crystal; case; functional; remark; result
short-circuited TiN(111)/wz-ZnO(0001)/TiN(111) heterostructure with each electrode terminated by its Ti plane; slab spanning 8 cation planes, NaCl-structure TiN constrained to the film's in-plane lattice, one domain; LDA on r2SCAN+rVV10 geometries; "the same calculation in HSE06 missed its lab check; an interface reacted; sensitive to the k-mesh; carriers spilled into the film in r2SCAN+rVV10, so barriers and fields reflect a pinned band edge, not the interface"; "electron SBH at the interface on the tail side of the polarization vector -1.25 eV; EC − EF at the interface that the polarisation points towards -0.82 eV; EF − EV at the interface that the polarisation points away from 2.00 eV; hole injection barrier at the electrode to which the polarization points 1.57 eV"
shorted capacitor of tetragonal (P4mm) PbTiO3 (001) on SrO-ended SrRuO3(001) and under Au(001); 17-cation-plane film with TiO2 terminations, cubic-perovskite SrRuO3 and fcc Au matched to the film in-plane lattice, sharp interfaces, single domain, P pointing toward the bottom interface after spontaneously switching from the opposite state; HSE06 band edges on the r2SCAN+rVV10 line-up; "this method missed its lab check; the top electrode is strained by up to 5.7%; sensitive to the k-mesh; carriers spilled into the film in r2SCAN+rVV10, so barriers and fields reflect a pinned band edge, not the interface"; "electron SBH at the interface on the tail side of the polarization vector 1.41 eV; EC − EF at the interface that the polarisation points towards 0.18 eV; EF − EV at the interface that the polarisation points away from 1.45 eV; hole injection barrier at the electrode to which the polarization points 2.68 eV"
WZ Zn0.67Mg0.33O(0001) between (0001)-oriented rhenium plates with no voltage across them; hcp rhenium contacts strained to fit a film 8 cation layers thick, ordered alloy with the less common cation in zigzag chains, single polarization domain; PBEsol with a finer k-mesh on r2SCAN+rVV10 geometries; "the same calculation in HSE06 missed its lab check; an interface reacted; a band edge is near the Fermi level in r2SCAN+rVV10, so carriers may spill into the film"; "electron SBH at the interface on the tail side of the polarization vector -0.59 eV; EC − EF at the interface that the polarisation points towards 0.19 eV; EF − EV at the interface that the polarisation points away from 2.20 eV; hole injection barrier at the electrode to which the polarization points 1.42 eV"
short-circuited TiN(111)/wz-AlN(0001)/TiN(111) heterostructure with each electrode terminated by its Ti plane; 8 cation planes thick, rock-salt TiN strained to fit the film, abrupt single-domain model, with 1/3 N removed for each outermost cation at its top interface, polarized toward the top interface; LDA on r2SCAN+rVV10 geometries; "the same calculation in HSE06 missed its lab check; sensitive to spin"; "electron SBH at the interface on the tail side of the polarization vector 1.94 eV; EC − EF at the interface that the polarisation points towards 1.58 eV; EF − EV at the interface that the polarisation points away from 2.38 eV; hole injection barrier at the electrode to which the polarization points 2.74 eV"
polar Pca2_1 Hf0.5Zr0.5O2(001) slab between the O faces of two IrO2(100) electrodes shorted together; 8 cation planes thick, ordered alloy, rutile IrO2 strained to fit the film, abrupt single-domain model, polarization counted from cubic fluorite, with 1 O removed for each outermost cation at its top interface, polarized away from the top interface; LDA on r2SCAN+rVV10 geometries; "the same calculation in HSE06 missed its lab check; an electrode reconstructed"; "electron SBH at the interface on the tail side of the polarization vector 1.97 eV; EC − EF at the interface that the polarisation points towards 1.10 eV; EF − EV at the interface that the polarisation points away from 1.99 eV; hole injection barrier at the electrode to which the polarization points 2.85 eV"
wurtzite Al0.67Sc0.33N(0001) film sandwiched between two Mo(110) electrodes under short-circuit boundary conditions; 8 cation planes thick, ordered alloy with zigzag chains of the rarer cation, bcc Mo strained to fit the film, single domain, with Ga in place of all the outermost cations at its top interface, polarized away from the top interface; HSE06 band edges on the r2SCAN+rVV10 line-up; "this method missed its lab check; an interface reacted"; "electron SBH at the interface on the tail side of the polarization vector 0.99 eV; EC − EF at the interface that the polarisation points towards 1.83 eV; EF − EV at the interface that the polarisation points away from 3.38 eV; hole injection barrier at the electrode to which the polarization points 2.54 eV"
metal-ferroelectric-metal stack of (001)-oriented P4mm PbTiO3 and Cr(001) electrodes at zero bias; 16 cation planes thick, ending in TiO2 below and PbO above, bcc Cr strained to fit the film, abrupt single-domain model, polarized away from the top interface; HSE06 band edges on the r2SCAN+rVV10 line-up; "this method missed its lab check; sensitive to the k-mesh; carriers spilled into the film in r2SCAN+rVV10, so barriers and fields reflect a pinned band edge, not the interface"; "electron SBH at the interface on the tail side of the polarization vector 0.37 eV; EC − EF at the interface that the polarisation points towards 0.30 eV; EF − EV at the interface that the polarisation points away from 2.55 eV; hole injection barrier at the electrode to which the polarization points 2.62 eV"
a shorted capacitor of tetragonal (P4mm) KNbO3 (001) between V(001) electrodes; 16 cation planes thick, ending in NbO2 below and KO above, bcc V strained to fit the film, abrupt single-domain model, polarized away from the top interface; spin-polarized r2SCAN+rVV10 on geometries relaxed without spin; "the same calculation in HSE06 missed its lab check; the electrode is strained by up to 5.8%; sensitive to the k-mesh; carriers spilled into the film in r2SCAN+rVV10, so barriers and fields reflect a pinned band edge, not the interface"; "electron SBH at the interface on the tail side of the polarization vector -0.38 eV; EC − EF at the interface that the polarisation points towards -0.23 eV; EF − EV at the interface that the polarisation points away from 2.37 eV; hole injection barrier at the electrode to which the polarization points 2.21 eV"
a shorted capacitor of polar (Pca21) Hf0.5Zr0.5O2 (001) between Mo(110) electrodes; 8 cation planes thick, ordered alloy, bcc Mo strained to fit the film, abrupt single-domain model, polarization counted from cubic fluorite, with Al in place of the metal of the electrode's first plane at its top interface, polarized toward the top interface; PBEsol with a finer k-mesh on r2SCAN+rVV10 geometries; the same calculation in HSE06 missed its lab check; "electron SBH at the interface on the tail side of the polarization vector 1.25 eV; EC − EF at the interface that the polarisation points towards 0.44 eV; EF − EV at the interface that the polarisation points away from 2.77 eV; hole injection barrier at the electrode to which the polarization points 3.57 eV"
polar Pca2_1 Hf0.5Zr0.5O2(001) slab between the Ti faces of two TiN(111) electrodes shorted together; 8 cation planes thick, ordered alloy, rock-salt TiN strained to fit the film, single domain, polarization counted from cubic fluorite, with Ge in place of all the outermost cations at its top interface, polarized toward the top interface; r2SCAN+rVV10; "the same calculation in HSE06 missed its lab check; an interface reacted"; "electron SBH at the interface on the tail side of the polarization vector 1.03 eV; EC − EF at the interface that the polarisation points towards 1.73 eV; EF − EV at the interface that the polarisation points away from 3.61 eV; hole injection barrier at the electrode to which the polarization points 2.92 eV"
a shorted capacitor of tetragonal (P4mm) PbTiO3 (001) on SrO-ended SrRuO3(001) and under Pd(001); 17 cation planes thick, ending in TiO2, cubic perovskite SrRuO3 and fcc Pd strained to fit the film, abrupt single-domain model, polarized away from the top interface; PBEsol on r2SCAN+rVV10 geometries; "the same calculation in HSE06 missed its lab check; carriers spilled into the film in r2SCAN+rVV10, so barriers and fields reflect a pinned band edge, not the interface"; "electron SBH at the interface on the tail side of the polarization vector 0.78 eV; EC − EF at the interface that the polarisation points towards -0.35 eV; EF − EV at the interface that the polarisation points away from 0.85 eV; hole injection barrier at the electrode to which the polarization points 1.99 eV"
TiC(001)/P4mm-PbZr0.5Ti0.5O3(001)/TiC(001) capacitor under short-circuit boundary conditions; 16 cation planes thick, ending in (Zr,Ti)O2 below and PbO above, ordered alloy, rock-salt TiC strained to fit the film, abrupt single-domain model, polarized away from the top interface; r2SCAN+rVV10; "the same calculation in HSE06 missed its lab check; the electrode is strained by up to 7.7%; carriers spilled into the film in r2SCAN+rVV10, so barriers and fields reflect a pinned band edge, not the interface"; "electron SBH at the interface on the tail side of the polarization vector 1.50 eV; EC − EF at the interface that the polarisation points towards -0.05 eV; EF − EV at the interface that the polarisation points away from 1.33 eV; hole injection barrier at the electrode to which the polarization points 2.88 eV"
wurtzite Al0.67Sc0.33N(0001) film sandwiched between two Pt(111) electrodes under short-circuit boundary conditions; 8 cation planes, ordered alloy with zigzag minority-cation chains, fcc Pt in-plane strained to the film, abrupt interfaces and one domain, all top-interface cations of the film replaced by Sc, polarization pointing into the film from the top interface; PBEsol on r2SCAN+rVV10 geometries; the same calculation in HSE06 missed its lab check; "electron SBH at the interface on the tail side of the polarization vector 1.94 eV; EC − EF at the interface that the polarisation points towards 1.77 eV; EF − EV at the interface that the polarisation points away from 0.74 eV; hole injection barrier at the electrode to which the polarization points 0.91 eV"
orthorhombic (Pca2_1) Hf0.5Zr0.5O2(001) ferroelectric capacitor with W(110) electrodes at zero bias; 8 cation planes thick, ordered alloy, bcc W strained to fit the film, single domain, polarization counted from cubic fluorite, with Si in place of all the outermost cations at its top interface, polarized away from the top interface; LDA on r2SCAN+rVV10 geometries; "the same calculation in HSE06 missed its lab check; an interface reacted"; electron SBH at the interface on the tail side of the polarization vector 1.57 eV
orthorhombic (Pca2_1) ZrO2(111) ferroelectric capacitor with Ru(0001) electrodes at zero bias; 6 cation planes thick, hcp Ru strained to fit the film, abrupt single-domain model, polarization counted from cubic fluorite, with 1/2 O removed and 1/2 N added for each outermost cation at its top interface, polarized away from the top interface; HSE06 band edges on the r2SCAN+rVV10 line-up; this method missed its lab check; "electron SBH at the interface on the tail side of the polarization vector 1.94 eV; EC − EF at the interface that the polarisation points towards 2.27 eV; EF − EV at the interface that the polarisation points away from 3.57 eV; hole injection barrier at the electrode to which the polarization points 3.25 eV"
wurtzite GaN (0001) film sandwiched between short-circuited SrO-terminated SrNbO3(001) electrodes; 8-cation-layer film, SrNbO3 (cubic perovskite) strained to the film lattice, abrupt monodomain model; PBEsol with a finer k-mesh on r2SCAN+rVV10 geometries; "the same calculation in HSE06 missed its lab check; an electrode reconstructed; carriers spilled into the film in r2SCAN+rVV10, so barriers and fields reflect a pinned band edge, not the interface; in GaN, electron barriers came out too high and hole barriers too low"; "electron SBH at the interface on the tail side of the polarization vector 1.91 eV; EC − EF at the interface that the polarisation points towards -0.63 eV; EF − EV at the interface that the polarisation points away from -0.02 eV; hole injection barrier at the electrode to which the polarization points 2.53 eV"
shorted MFM stack of RuAl(110)/o-Hf0.5Zr0.5O2(001) (Pca21)/RuAl(110); 8 cation planes thick, ordered alloy, CsCl-type RuAl strained to fit the film, abrupt single-domain model, polarization counted from cubic fluorite, with 1/2 O removed for each outermost cation at its top interface, polarized away from the top interface; RPBE on r2SCAN+rVV10 geometries; the same calculation in HSE06 missed its lab check; "electron SBH at the interface on the tail side of the polarization vector 1.24 eV; EC − EF at the interface that the polarisation points towards 1.61 eV; EF − EV at the interface that the polarisation points away from 2.93 eV; hole injection barrier at the electrode to which the polarization points 2.56 eV"
a shorted capacitor of polar (Pca21) Hf0.5Zr0.5O2 (111) between Rh(111) electrodes; 6 cation planes thick, ordered alloy, fcc Rh strained to fit the film, abrupt single-domain model, polarization counted from cubic fluorite, with 1/2 N added for each outermost cation at its top interface, polarized away from the top interface; PBEsol on r2SCAN+rVV10 geometries; the same calculation in HSE06 missed its lab check; "electron SBH at the interface on the tail side of the polarization vector 2.34 eV; EC − EF at the interface that the polarisation points towards 1.90 eV; EF − EV at the interface that the polarisation points away from 1.69 eV; hole injection barrier at the electrode to which the polarization points 2.12 eV"
polar Pca2_1 HfO2(001) slab between the Ti faces of two TiN(111) electrodes shorted together; 8 cation planes thick, rock-salt TiN strained to fit the film, abrupt single-domain model, polarization counted from cubic fluorite, with 1/2 O removed and 1/2 F added for each outermost cation at its top interface, polarized away from the top interface; PBEsol with a finer k-mesh on r2SCAN+rVV10 geometries; the same calculation in HSE06 missed its lab check; "electron SBH at the interface on the tail side of the polarization vector 1.12 eV; EC − EF at the interface that the polarisation points towards 1.10 eV; EF − EV at the interface that the polarisation points away from 3.27 eV; hole injection barrier at the electrode to which the polarization points 3.29 eV"
short-circuited capacitor of wurtzite Al0.67Sc0.33N (0001) between a Pt(111) bottom electrode and a Pd(111) top electrode; 8 cation planes thick, ordered alloy with zigzag chains of the rarer cation, fcc Pt and fcc Pd strained to fit the film, abrupt single-domain model, polarized away from the top interface; LDA on r2SCAN+rVV10 geometries; the same calculation in HSE06 missed its lab check; "electron SBH at the interface on the tail side of the polarization vector 1.70 eV; EC − EF at the interface that the polarisation points towards 1.76 eV; EF − EV at the interface that the polarisation points away from 1.07 eV; hole injection barrier at the electrode to which the polarization points 1.00 eV"
metal-ferroelectric-metal stack of (001)-oriented P4mm PbTiO3 and Au(001) electrodes at zero bias; film of 16 cation planes, TiO2 (bottom) and PbO (top) terminations, fcc Au electrodes coherently strained to the film, sharp interfaces, monodomain, spontaneously switched from P down to P up; TASK on r2SCAN+rVV10 geometries; "the same calculation in HSE06 missed its lab check; the electrode is strained by up to 5.7%"; "electron SBH at the interface on the tail side of the polarization vector 1.45 eV; EC − EF at the interface that the polarisation points towards 0.51 eV; EF − EV at the interface that the polarisation points away from 1.05 eV; hole injection barrier at the electrode to which the polarization points 1.99 eV"
a shorted capacitor of polar (Pca21) Hf0.5Zr0.5O2 (111) between Ir(111) electrodes; 6 cation planes thick, ordered alloy, fcc Ir strained to fit the film, abrupt single-domain model, polarization counted from cubic fluorite, with 1/2 O removed for each outermost cation at its top interface, polarized away from the top interface; LDA on r2SCAN+rVV10 geometries; the same calculation in HSE06 missed its lab check; "electron SBH at the interface on the tail side of the polarization vector 1.64 eV; EC − EF at the interface that the polarisation points towards 1.89 eV; EF − EV at the interface that the polarisation points away from 2.31 eV; hole injection barrier at the electrode to which the polarization points 2.06 eV"
orthorhombic (Pca2_1) ZrO2(001) ferroelectric capacitor with Mo(110) electrodes at zero bias; 8 cation planes thick, bcc Mo strained to fit the film, abrupt single-domain model, polarization counted from cubic fluorite, with 1/2 O added for each outermost cation at its top interface, polarized away from the top interface; TASK on r2SCAN+rVV10 geometries; the same calculation in HSE06 missed its lab check; "electron SBH at the interface on the tail side of the polarization vector 1.55 eV; EC − EF at the interface that the polarisation points towards 1.75 eV; EF − EV at the interface that the polarisation points away from 3.56 eV; hole injection barrier at the electrode to which the polarization points 3.36 eV"
shorted capacitor of tetragonal (P42/nmc) ZrO2 (100) between O-ended IrO2(100) electrodes; 8 cation planes thick, clamped to the polar phase's lattice, pseudocubic indices, fourfold axis in the plane along the polar phase's long axis, rutile IrO2 strained to fit the film, single domain; PBEsol with a finer k-mesh on r2SCAN+rVV10 geometries; the same calculation in HSE06 missed its lab check; "electron barrier height averaged over both interfaces 2.01 eV; (Φp,top + Φp,bottom)/2 1.93 eV"